We ran HSE06 on a Si dangling bond (backed by two O and one Si) near the interface of SiO2 on Si(001) (model 2) (0.9 Å into the amorphous SiO2 from interface 1, total charge 0, reaction: Si-F → bare Si + F in a nearby bond) (remark: one path at one site in one model; the end is hardly a minimum; not checked against measurements) and found that its ΔE = E_final − E_initial is 3.13 eV.

When an O vacancy near the interface of SiO2 on Si0.5Ge0.5(001) strained to Si (0.9 Å into the Si0.5Ge0.5 from interface 1, total charge 0, reaction: among the atoms of Si-Si + NH3, a step that breaks N-H and forms Si-H) is calculated with r2SCAN+rVV10 (remark: one path at one site in one model; not checked against measurements), the ΔE = E_final − E_initial is -0.42 eV.

When a regular Si-O bond near the interface of amorphous SiO2 on β-Ga2O3(-201) (1.7 Å into the amorphous SiO2 from interface 1, total charge 0, reaction: Si-O + HF → Si-F + H-O) is calculated with r2SCAN+rVV10 (remark: one path at one site in one model; the bonds that change differ from those named; an end point may not be fully relaxed; the reactants have a lower arrangement; not checked against measurements), the ΔE = E_final − E_initial is -1.03 eV.

We ran RPBE on a normal Si-O bond in the near-interface region of the HfSiO4/Si(001) stack (0.1 Å into the Si from interface 1, the upper (001) face of Si against HfSiO4, total charge 0, reaction: Si-O + HF → Si-F + H-O) (remark: one path at one site in one model; the end is hardly a minimum; not checked against measurements) and found that its ΔE = E_final − E_initial is 1.67 eV.

When an O vacancy near the interface of Al2O3 on Ge(001) (2.5 Å into the amorphous Al2O3 from interface 1, the upper (001) face of Ge against Al2O3, total charge +1, reaction: H in the O vacancy → the vacancy + H on a nearby anion) is calculated with HSE06 (remark: one path at one site in one model; an end point may not be fully relaxed; the path dips below its start; the path dips below its end; not checked against measurements), the ΔE = E_final − E_initial is 2.05 eV.

When an undercoordinated In with one dangling bond, two bonds to P and one to O near the interface of HfO2-capped, In-terminated InP(001) (0.9 Å into the InP from interface 2, the lower cation-terminated (001) face of InP against HfO2, total charge +1, reaction: In-H → bare In + H in a nearby bond) is calculated with r2SCAN (remark: one path at one site in one model; the products have a lower arrangement; not checked against measurements), the ΔE = E_final − E_initial is -0.34 eV.

When a threefold-coordinated Si atom with one dangling bond and three C neighbours, near the interface between Al2O3 and 4H-SiC(0001) (0.8 Å into the 4H-SiC from interface 1, the Si face, (0001), of 4H-SiC against Al2O3, total charge 0, reaction: Si• + NH3 → Si-NH2 + H) is calculated with r2SCAN (remark: one path at one site in one model; an end point may not be fully relaxed; the path dips below its start; not checked against measurements), the ΔE = E_final − E_initial is -0.57 eV.